At the PET-OMat-S (machine-learned potential) level, a neutral P-on-Ge antisite in tetragonal GeP (space group I4mm) (32-atom cell, P-rich) shows a defect formation energy of 0.4 eV.

At the PBEsol level, a neutral missing silicon atom (site 1 of 8) in zirconium titanium nickel silicide Zr2Ti5NiSi8 (space group #6) (32-atom supercell, elemental reference states) shows a defect formation energy of 2.1 eV.